BiP3Se2Te4 (Imm2) was studied in PET-OMAD-S (machine-learned potential), where its formation energy from the elements equals 0.10 eV atom⁻¹. Within PET-OMat-S (machine-learned potential), AlAsGaN (P3m1) is found to have a formation energy from the elements of -0.34 eV atom⁻¹. Within PBE, W2Cu3Co3 (Amm2) (remark: doubtful: it includes the strain energy of another functional's geometry) is found to have a formation energy from the elements of 0.23 eV atom⁻¹. CoCuNiRu (F-43m) was studied in vdW-DF-cx (remark: doubtful: it includes the strain energy of another functional's geometry), where its formation energy from the elements equals 0.30 eV atom⁻¹. Pd4Al3Pb (R3) was studied in PBE, where its formation energy from the elements equals -0.63 eV atom⁻¹. Within PBEsol, Pb7SeTe6 (C2/m) is found to have a formation energy from the elements of -0.39 eV atom⁻¹. Within LDA, Cd2Pb2SnTe5 (R3m) is found to have a formation energy from the elements of -0.30 eV atom⁻¹. N4Nb3Ta (Pmm2) was studied in r2SCAN (remark: doubtful: it includes the strain energy of another functional's geometry), where its formation energy from the elements equals -1.06 eV atom⁻¹. Within PBEsol, AgLaNb2O7 (I-4m2) is found to have a formation energy from the elements of -2.57 eV atom⁻¹. Within PET-MAD-S 1.6 (machine-learned potential), Hg2S3Se2Zn3 (R3m) is found to have a formation energy from the elements of -0.63 eV atom⁻¹. Within optB86b-vdW, BCOs (P6_3mc) (remark: doubtful: it includes the strain energy of another functional's geometry) is found to have a formation energy from the elements of 0.50 eV atom⁻¹. LuTaO4 (I-4m2) was studied in PBE, where its formation energy from the elements equals -3.27 eV atom⁻¹. Within rSCAN, CuPt-ordered AsGa2P is found to have a formation energy from the elements of -0.48 eV atom⁻¹. Al8As5P3 (Cm) (ordered, space group Cm, 54% unlike pairs) was studied in r2SCAN (remark: doubtful: it includes the strain energy of another functional's geometry), where its formation energy from the elements equals -0.67 eV atom⁻¹. Within PBE, CdHgTe2 (P3m1) (ordered, space group P3m1, 25% unlike pairs) is found to have a formation energy from the elements of -0.30 eV atom⁻¹. Within PBE, Ru3Te5Se (Cm) is found to have a formation energy from the elements of -0.21 eV atom⁻¹. Al2Cu5Rh (R-3m) was studied in PBE, where its formation energy from the elements equals -0.26 eV atom⁻¹. Within LDA, S4SnZr (P-4m2) (remark: doubtful: it includes the strain energy of another functional's geometry) is found to have a formation energy from the elements of -0.92 eV atom⁻¹. In experiments on HfO2 (phase not stated), the formation enthalpy is -271 kcal/mol (298 K). rutile HfO2 was studied in SCAN, where its formation energy from the elements equals -3.88 eV atom⁻¹. Ba4InScSe10Y2 (Cm) was studied in PET-OMat-S (machine-learned potential), where its formation energy from the elements equals -1.77 eV atom⁻¹. Ge8Hf9Ni5 (Immm) was studied in PBE, where its formation energy from the elements equals -0.67 eV atom⁻¹. Ga4S2SeTe (P3m1) was studied in MACE-MPA-0+D3(BJ) (machine-learned potential), where its formation energy from the elements equals -0.56 eV atom⁻¹. Within PBE, Cd3CuO8Sn2 (Pm) (remark: doubtful: it includes the strain energy of another functional's geometry) is found to have a formation energy from the elements of -1.12 eV atom⁻¹. As3Ga4 (R-3m) was studied in LDA (remark: doubtful: it includes the strain energy of another functional's geometry), where its formation energy from the elements equals -0.05 eV atom⁻¹. Within PET-MAD-S 1.6 (machine-learned potential), BiLiN4Ta2 (I-4m2) is found to have a formation energy from the elements of -0.40 eV atom⁻¹. Within SCAN, HfPtS4 (P2/m) (remark: doubtful: it includes the strain energy of another functional's geometry) is found to have a formation energy from the elements of -1.08 eV atom⁻¹. Cl6Rb2SbTl (Fm-3m) was studied in PBE, where its formation energy from the elements equals -1.37 eV atom⁻¹. CoHfNiSi2 (I-4m2) was studied in PBEsol, where its formation energy from the elements equals -0.80 eV atom⁻¹. Within PBE+D3(BJ), MoS2Te2W (P3m1) is found to have a formation energy from the elements of -0.53 eV atom⁻¹. Within MACE-MPA-0 (machine-learned potential), ScAgTi2O6 (I-42m) is found to have a formation energy from the elements of -2.70 eV atom⁻¹. Within PBE, BCr2P2V2 (P-62m) is found to have a formation energy from the elements of -0.52 eV atom⁻¹. HfZr2TiO8 (P-4m2) was studied in SevenNet-0 (machine-learned potential), where its formation energy from the elements equals -3.25 eV atom⁻¹.